Simulation summary

When antimony-doped R3m InGaZnO4 with a dopant concentration of 1.4×10²¹ cm⁻³ (11.1% of the zinc sites) (non-SOC calculation, crystal with distinct Ga and Zn layers, ordered array of charge-neutral dopants, local symmetry Cs, undoped lattice constants from r2SCAN) is calculated with TASK on r2SCAN geometries (remark: the same calculation in HSE06 missed its lab check; another form is close in energy, and other methods may prefer it), the electron optical mass parallel to c for the rigid-band host at equal carrier concentration is 0.557 m_0 and the Drude effective mass transverse to the c axis of the dopant-free host with the same number of electrons in rigid bands is 0.444 m_0. We ran LAK on r2SCAN geometries on Si3Ge (P-4m2) with Bi on 3.12% of the Ge sites (3.8×10²⁰ cm⁻³) (ordered alloy, periodic array of neutral dopants, at the undoped r2SCAN lattice, no spin-orbit coupling) (remark: the same calculation in HSE06 missed its lab check) and found that its electron optical mass parallel to c for the rigid-band host at equal carrier concentration is 0.368 m_0 and its Drude effective mass transverse to the c axis of the dopant-free host with the same number of electrons in rigid bands is 0.487 m_0. When InGaZnO4 (R3m) with W on 4% of the Zn sites (4.9×10²⁰ cm⁻³) (crystal with Ga and Zn in separate layers, periodic array of neutral dopants, at the undoped r2SCAN lattice, site symmetry 3m, no spin-orbit coupling) is calculated with r2SCAN (remark: the same calculation in HSE06 missed its lab check), the electron optical mass parallel to c for the rigid-band host at equal carrier concentration is 0.424 m_0 and the Drude effective mass transverse to the c axis of the dopant-free host with the same number of electrons in rigid bands is 0.411 m_0. When the R3m phase of InGaZnO4 with hafnium impurities occupying 4% of the zinc lattice sites (4.9×10²⁰ per cm³) (Ga/Zn layer-ordered crystal, periodic neutral dopants, pristine r2SCAN cell, no SOC) is calculated with r2SCAN (remark: the same calculation in HSE06 missed its lab check), the electron optical mass parallel to c for the rigid-band host at equal carrier concentration is 0.424 m_0 and the Drude effective mass transverse to the c axis of the dopant-free host with the same number of electrons in rigid bands is 0.411 m_0. We ran TASK on r2SCAN geometries on GaAlAs2:Zn (P-4m2, 12.5% of Al sites, [Zn] = 1.4×10²¹ cm⁻³) (ordered alloy, neutral dopants in a periodic supercell, undoped r2SCAN lattice parameters, without SOC) (remark: the same calculation in HSE06 missed its lab check) and found that its m_opt,c of the pristine host under rigid-band hole doping to the same carrier concentration is 0.503 m_0 and its Drude optical mass transverse to c for the rigid valence bands of the undoped host with the same number of holes is 0.503 m_0.